DFT results

a model fitted to full electron-phonon transport (PBEsol, on bands fitted to HSE06's, with spin-orbit coupling) predicts that Zn5OS4 (No. 82) (carriers: holes) has a p-type PF_max (averaged over directions, model fitted to full electron-phonon matrix elements) of 11 μW/(cm K²).
r²SCAN+U gives BeTi3B6O16 (No. 160) a mass density of 3.73 g/cm³ and an energy relative to competing phases of 60 meV/atom.
r2SCAN meta-GGA gives RuNbO5 (No. 2) a mass density of 5.66 g/cm³, an energy relative to competing phases of 46 meV/atom and a cohesive energy of 5.76 eV per atom.
r2SCAN meta-GGA predicts that Sc4Mg9N3 (No. 166) has a ρ(300 K) of 14.4 μΩ cm.
r2SCAN meta-GGA gives MgNi3Ge2 (P6/mmm) a cell volume per atom of 13.8 Å³/atom.
r2SCAN meta-GGA predicts that KP3 (No. 146) has a mass density of 1.93 g/cm³, an energy relative to competing phases of 45 meV/atom and a cohesive energy of 3.16 eV per atom.
r²SCAN+U gives CaCuPt2O6 (C2/m) (remark: without scattering by spins) a κ_L along a at room temperature (BTE, r2SCAN+U) of 16.99 W/(m K), a b-axis lattice thermal conductivity κ_l at room temperature from Boltzmann transport theory at the r²SCAN+U level of 16.16 W/(m K), a r²SCAN+U Boltzmann transport lattice thermal conductivity κ_lat along [001] at room temperature of 6.54 W/(m K), a r2SCAN+U Boltzmann-transport lattice thermal conductivity κ_l along the highest-κ direction at room temperature of 17.00 W/(m K) and an average lattice thermal conductivity of the isotopically pure crystal at room temperature (BTE, r2SCAN+U) of 12.91 W/(m K).
r²SCAN+rVV10 gives SiTe (silicon monotelluride) (No. 36) a net spin moment of 0.00 μB per atom.
r²SCAN+rVV10 gives ZnGaSnAs3 (No. 4) a κ_ph,a (300 K, r2SCAN BTE) of 16.55 W/(m K), a b-axis lattice thermal conductivity at room temperature from the Boltzmann transport equation with r2SCAN of 17.00 W/(m K), a lattice thermal conductivity along [001] at room temperature obtained by solving the BTE with r2SCAN force constants of 16.71 W/(m K), a phonon mean free path at which the normalized cumulative κ_L reaches 0.5 (BTE with r2SCAN, T = 300 K) of 289.5 nm, a κ_L (avg., isotopically pure, 300 K, r2SCAN-BTE) of 16.85 W/(m K) and a relative weight of four-phonon processes in the scattering of heat-conducting phonons at room temperature (r2SCAN Boltzmann transport) of 9.0 %.
a photodiode's simulation (drift-diffusion, with HSE06's gap and AMSET on r²SCAN's bands) gives HfOS (hafnium oxysulfide) (No. 160) (wavelength: 355, thickness: 2000, diameter: 80, bias: 5, gap: HSE06, bands: semilocal) a quantum efficiency at a wavelength of 355 nm of 100 %.
r2SCAN meta-GGA predicts that Mg2InB2 (No. 166) has a G of 49 GPa and a modulus of elasticity of 124 GPa.
HSE06 with spin-orbit coupling gives GaOCl (gallium oxychloride) (No. 29) a conduction-band-edge spin splitting calculated with HSE06 of 0.000 meV, a HSE06 band-gap energy (SOC included) of 4.36 eV, a HSE06 spin splitting at the valence band maximum of 0.000 meV, a HSE06 k-linear spin-splitting coefficient at the VBM of 0.02 eV Å, a linear-in-k spin-splitting parameter of the conduction band edge from HSE06 of 0.01 eV Å and a HSE06+SOC band gap indirectness (E_dir − E_g) of 0.00 eV.